Sr₂HfNbO₆ (space group P4/mmm), at 6 GPa | r2SCAN | N(E) within ~0.2 eV of EF: 0.218 states/eV per atom
ordered Sn₀.₇₅Ge₀.₂₅Se₂ (space group P3̄m1) | PBE+D3(BJ) | mean atomic volume: 24.7 Å³/atom